Ba3Lu4O9 [R3] / an optimally tuned hybrid (PBE-based, with a spin-orbit correction) / calculated excess of the least direct gap over the band gap, by the optimally tuned hybrid 0.00 eV
NaReO4 [I41/a] / an optimally tuned hybrid (PBE-based, with a spin-orbit correction) / calculated excess of the least direct gap over the band gap, by the optimally tuned hybrid 0.00 eV
BaCu2Te2 [Pnma] / an optimally tuned hybrid (PBE-based, with a spin-orbit correction) / calculated excess of the least direct gap over the band gap, by the optimally tuned hybrid 0.00 eV
chalcopyrite AgAlSe2 / an optimally tuned hybrid (PBE-based, with a spin-orbit correction) / calculated excess of the least direct gap over the band gap, by the optimally tuned hybrid 0.00 eV